Computed values

Compound  Case  Functional  Remark  Result
As$_2$Se$_3$ (amorphous)  reaction As-As + HCl → As-Cl + H-As of one molecule with one As-As bond, one 2.52 Å bond taken as representative, with the attacked As bonded to 2 Se and 1 As and the leaving As bonded to 2 Se and 1 As at angles of 93° and 106° to the bond  PBE0-D3(BJ) on r²SCAN+rVV10 geometries  the same calculation in r2SCAN+rVV10 missed its lab check on reaction energies; a learned potential made the glass  reaction energy (from the free gas and the empty glass, negative if favourable) 0.11 eV
α-AlF$_3$(01-12), 5c site  ligand transfer F* + AlCl(CH3)2 → Cl* + AlF(CH3)2, which hands Cl to a top Al atom (originally bonded to 5 F), 1.92 nm² surface cell  RPBE//r²SCAN+rVV10  not checked against measurements; the ligand ends on another atom  reaction energy (from the most strongly bound state found to the separated products) 1.67 eV
Mo(110) with 0.9 Cl/nm² on the terrace  etch step *MoOCl + *Cl → MoOCl2(g) (the Mo is an adatom, and takes Cl from the terrace), 1.12 nm² surface cell  r²SCAN+rVV10  not checked against measurements  reaction energy (to the adsorbed product in its lowest form found) 0.62 eV
a-GaF$_3$  ligand transfer F* + Hacac → acac* + HF, which hands acac to a top Ga atom (originally bonded to 5 F), 1.39 nm² surface cell  rev-vdW-DF2//r²SCAN+rVV10  not checked against measurements; one site of one small amorphous model; other bonds change too  reaction energy (from the separated reactants to the adsorbed products, before desorption) -0.92 eV